First-principles data

* P42/nmc-phase Hf₀.₅Zr₀.₅O₂ whose cation sites are 6.25% B and whose O sites are 1.56% vacant, the vacancies compensating the dopant, stress-free, one quasi-random Hf15Zr15B2O63 cell: r²SCAN+rVV10 (remark: the tetragonal cell is distorted, and is tetragonal only on average) ⟨Z*⟩ of B 2.61 e, ⟨Z*⟩ of Hf 5.21 e, ⟨Z*⟩ of Zr 5.36 e, ⟨Z*⟩ of O -2.60 e
* amorphous In-Zn oxide (In:Zn = 1:3), O atom (bonded to 1 In and 3 Zn; 3.47 Å from the defect) at an O vacancy holding one H (charge +1; as H on metal; the missing O was bonded to 1 In and 3 Zn; nearest metals Zn at 1.9 Å, Zn at 1.9 Å, Zn at 2.5 Å, In at 2.7 Å and In at 3.3 Å): HSE06 on r²SCAN geometries (remark: such values missed their lab check; a learned potential made the glass; the structure isn't a minimum in HSE06) NQCC C_Q for ¹⁷O -1.94 MHz
* abstraction InF₃(g) + SiCl₃(g) → InF₂(g) + SiCl₃F(g): collision theory for hard spheres 5 Å across (remark: not checked against measurements; no saddle was found, and the real rate may be far lower) upper bound on log10(k_∞/cm³ molecule⁻¹ s⁻¹) at 100 °C -9.6, upper bound on log10(k_∞/cm³ molecule⁻¹ s⁻¹) at 200 °C -9.5, upper bound on log10(k_∞/cm³ molecule⁻¹ s⁻¹) at 300 °C -9.5, upper bound on log10(k_∞/cm³ molecule⁻¹ s⁻¹) at 400 °C -9.5
* amorphous HfO₂ with 6.7 OH groups/nm², surface Hf atom (bonded to 6 O, and to S of the adsorbate; 3.3 Å below the adsorbate-free surface's top heavy atom) beside intact adsorbed BuSH, coverage 0.84 per nm²: r²SCAN ΔSCF on r²SCAN+rVV10 geometries (remark: its lab check passed, but had no case like this; one small patch, and a learned potential made the glass; its calibration, in a metal, may not carry over; less sure for a transition metal in a compound) Hf 4f7/2 core-electron binding energy (CEBE) from the adsorbate-free substrate's vacuum level on a scale anchored to one measured line 20.73 eV
* NO(ads) on RhAl(110) with Al/Rh termination: RPBE//rev-vdW-DF2 (remark: the same calculation in rev-vdW-DF2 missed its lab check on binding energies) Gibbs adsorption energy within the harmonic approximation at 200 °C and 10 Pa 0.05 eV, Gibbs adsorption energy within the harmonic approximation at 300 °C and 10 Pa 0.29 eV, Gibbs adsorption energy within the harmonic approximation at 400 °C and 10 Pa 0.53 eV
* gaseous SiH2(PH3), name: dihydrido(phosphine)silicon: B2GP-PLYP-D3(BJ)//ωB97X-D3(BJ) (remark: not checked against measurements) vertical IE 7.96 eV, adiabatic ionisation energy 7.27 eV, adiabatic electron affinity (EA_a) 0.04 eV, vertical detachment energy of the anion 0.77 eV
* a 6-atom Co cluster on Cu(111), unreacted with the surface: RPBE (remark: the same calculation in r2SCAN+rVV10 missed its lab check) energy of the heaped or upright form less the flat-lying form -0.02 eV
* amorphous InGaZnO4 of low density (5.53 g/cm³), O atom (bonded to 1 In and 2 Ga; to 2 In and 2 Ga without the defect; 2.56 Å from the defect) at an O vacancy holding two H (charge 0; as two H on metals; the missing O was bonded to 2 In, 1 Ga and 1 Zn; nearest metals Ga at 1.7 Å, Zn at 2.1 Å, In at 2.5 Å, In at 2.8 Å and Ga at 2.9 Å): r²SCAN (remark: such values missed their lab check; a learned potential made the glass) NQCC C_Q for ¹⁷O -3.00 MHz, electric-field-gradient (EFG) asymmetry η 0.57
* Au(111) with 0.9 Br per nm² on its terrace, etch step *AuBr + *Br → AuBr2(g) (the Au is an adatom, and takes Br from the terrace), 1.16 nm² cell: r²SCAN+rVV10 (remark: not checked against measurements; the open-shell product is less sure) reaction energy including product desorption 2.79 eV, desorption energy of the product molecule 3.06 eV
* Ru(CF3C(O)CC(CF3)O)(hfac)(CO)2 adsorbed on Ru(0001), hfac: hexafluoroacetylacetonate: optB88-vdW//rev-vdW-DF2 (remark: the same calculation in rev-vdW-DF2 missed its lab check) formation energy w.r.t. Ru(s) + CH₄(g) + H₂O(g) + HF(g) + H₂(g) 18.52 eV
* Si₄O₅N₂ (amorphous), reaction Si-O + H2O → Si-OH + H-O of one molecule with one Si-O bond, at one 1.61 Å bond picked as typical, with the attacked Si bonded to 3 O and 1 N, and the leaving O to 2 Si at an angle of 149° to the bond: r²SCAN+rVV10 (remark: this method missed its lab check on reaction energies; a learned potential made the glass; other bonds change too) reaction energy relative to the gas-phase molecule and the pristine glass (negative = exothermic) 1.09 eV
* Hf(OH)₂F–OHf(OH)₃ + H₃O⁺(aq) (Hf–O acid hydrolysis, HfO₂ cluster model), 3 further explicit waters, etchant at 1 mol/L, hydrolysis: r²SCAN-D4/SMD//B3LYP-D4 (remark: this method missed its lab check; the change with temperature is unreliable; the metal has fewer neighbors than in many solids, so may react far more easily than its film; the metal may hold too few waters; ωB97M-V's barriers on metals are below measured ones; forms with a further bridge, which can be much lower, were left out) log10(k_Eyring/s⁻¹) per bond at 80 °C with 1 mol/L etchant 3.9, log10(k_Eyring/s⁻¹) per bond at 160 °C with 1 mol/L etchant 5.3
* adsorbate-free Si(001)-2×1 with one C atom on the nearest crystallographically similar top site not bonded to the site, reaction SiH3CH3(g) → SiH2CH3* + H* (dissociative adsorption) at the two atoms of one dimer (bare Si and bare Si), 2.36 nm² cell: r²SCAN+rVV10 d(Si–Si) at the TS (bond formed) 2.84 Å, transition-state interatomic distance of the H–Si bond made in the reaction 1.59 Å, d(Si–H) at the TS (bond cleaved) 1.74 Å, lower bound on the TS imaginary frequency 159 cm^-1
* SiClN(C(CH₃)(NCH(CH₃)₂))(CH(CH₃)₂) surface species on (111)-oriented, Ni/Si-terminated NiSi: rev-vdW-DF2 (remark: the surface itself rearranges) N–Si bond length in the adsorbate 1.76 Å, Si–Cl bond length in the adsorbate 2.13 Å
* amorphous Si2N2O, reaction Si-N + H2O → Si-OH + H-N of one molecule with one Si-N bond, at one 1.79 Å bond picked for a low transition state, with the attacked Si bonded to 4 N, and the leaving N to 3 Si at angles of 93° and 156° to the bond: PBE0-D3(BJ) on r²SCAN+rVV10 geometries (remark: not checked against measurements; a learned potential made the glass) energy of the pre-reaction complex relative to the gas-phase molecule and the bare glass -0.41 eV
* amorphous 2:1:1 indium-gallium-zinc oxide, O atom (neighbours Zn at 2.00 Å (which has 3 O), In at 2.06 Å (5 O), In at 2.11 Å (5 O); 2.92 Å from the defect) at an O vacancy (charge 0; the missing O was bonded to 3 In and 1 Zn; nearest metals Zn at 1.8 Å, In at 1.9 Å, In at 2.1 Å, In at 2.2 Å and In at 3.6 Å), 1 eV broadening, energy scale calibrated to ZnO's measured peak: LAK with a full core hole on r²SCAN geometries (remark: not checked against measurements; a learned potential made the glass; includes a lasting rearrangement of the glass) O K-edge absorption cross section at the 1st of 5 peaks 0.70 Mb, peak absorption cross section at the oxygen K edge (2nd peak out of 5) 0.69 Mb, O K-edge absorption cross section at the 3rd of 5 peaks 0.69 Mb, O K-edge XAS peak cross-section (peak 4 of 5) 0.42 Mb, O K-edge XAS peak cross-section (peak 5 of 5) 0.47 Mb
* pair of neutral In and Re atoms in vacuum, lowest electronic state found, positive if the Re end is positive: scalar-relativistic r²SCAN dipole moment with the atoms 0.4 Å apart 0.38 D, dipole moment with the atoms 0.45 Å apart 2.33 D, dipole moment with the atoms 0.5 Å apart 1.38 D, dipole moment with the atoms 0.6 Å apart 2.08 D, dipole moment with the atoms 0.7 Å apart 4.27 D, dipole moment with the atoms 0.8 Å apart 4.52 D
* bare (110) face of tungsten, HfCl4 adsorbed on a full inhibitor layer of hexafluoroacetylacetone (enol) (bound by Hhfac → C5HO2F6* + ½ H2; 2.0 per nm²), 1.48 nm² cell: transition-state theory on r²SCAN+rVV10 (remark: not checked against measurements; with estimated vibrations) Arrhenius activation energy of molecular desorption at 250 °C 0.69 eV, log10 of the frequency factor for molecular desorption in s⁻¹ at 250 °C 18.3, log10(k_des/s⁻¹) for molecular desorption at 150 °C 10.1, log10(k_des/s⁻¹) for molecular desorption at 250 °C 11.7, log10(k_des/s⁻¹) for molecular desorption at 350 °C 12.7
* H-covered GaN(0001) surface, reaction Ga(CH3)3(g) + H* → Ga(CH3)2* + CH4(g) (exchange with a surface group; the molecule's C atom bonds to the surface group's H atom, and the rest of the molecule stays on the surface) at a surface Ga atom, H on three top atoms in four, 1.05 nm² cell: r²SCAN+rVV10 (remark: not checked against measurements; other bonds change too; the product isn't quite the equation's) reverse reaction barrier relative to the adsorbed product state 0.88 eV
* elementary step Zn(C₂H₅)₂* + * → Zn(C₂H₅)* + C₂H₅* on Ir(111): harmonic transition-state theory on RPBE//rev-vdW-DF2 (remark: it probably has a faster way to split; further bonds break past the saddle) log10 of the forward rate constant in s⁻¹ at 200 °C 12.2, log10 of the forward rate constant in s⁻¹ at 300 °C 12.2, log10 of the forward rate constant in s⁻¹ at 400 °C 12.3, log10 of the reverse reaction rate per site in s⁻¹ at unit coverages and 300 °C -1.2, log10 of the fraction of gas-phase collisions with the surface that lead to reaction at 300 °C -6.1
* quartz (silica) in P3₂21, No. 154, vacancy-vacancy pair (Vac_O–Vac_O), charge -1, spin 1/2, about C2 symmetry, nucleus: O with 2 Si at 1.62 Å, 6.03 Å from the atom with the most spin, mean of 2 alike: HSE principal component of A(¹⁷O) with the smallest absolute value -3.84 MHz, ¹⁷O HFC principal value A_ii (second largest in magnitude) -3.88 MHz, ¹⁷O HFC principal value A_ii (greatest in magnitude) -4.31 MHz, core-polarization contribution to the ¹⁷O isotropic hyperfine coupling constant -0.01 MHz
* slab model of the orthorhombic Pca21 ZrO₂ (011) surface (free-standing, 8 cation layers), polar axis c, at +1.5% biaxial strain, bare, faces named by its polarization as cut: r²SCAN+rVV10 (remark: not checked against measurements) parent-crystal energy at the film's strain, referenced to the bulk monoclinic P21/c phase at zero strain 51.0 meV per cation
* bare Si(100), with buckled dimers (p(2×2)), Cl atom (in Cl4Ta; bonded to Ta; one of 3 alike) of reacted TaCl5 (split into Cl4Ta (on Si) and Cl (on Si)), coverage 0.85 per nm²: PBEsol ΔSCF on r²SCAN+rVV10 geometries (remark: not checked against measurements; other products may be lower; less sure, as electrons probably drifted into a level that the hole pulls down) Cl 2p3/2 core-electron binding energy (CEBE) shift referenced to the mean CEBE of the inequivalent Cl atoms attached to Ta in an isolated TaCl₅ molecule -1.92 eV
* amorphous Ga2O3, interstitial H (charge 0; as unbonded H; nearest metals Ga at 2.4 Å, Ga at 2.4 Å, Ga at 2.5 Å, Ga at 2.7 Å and Ga at 3.0 Å): LAK on r²SCAN geometries (remark: not checked against measurements; a learned potential made the glass; this form is never the stable one in HSE06) rms width of the whole ESR spectrum from In, Ga and H hyperfine coupling 23.9 mT, residual In, Ga and H hyperfine-induced ESR width without the dominant nucleus (SD of the full spectrum about its centre) 3.7 mT, participation ratio P of the spin distribution (~180-atom cell, whole cell = 1) 0.017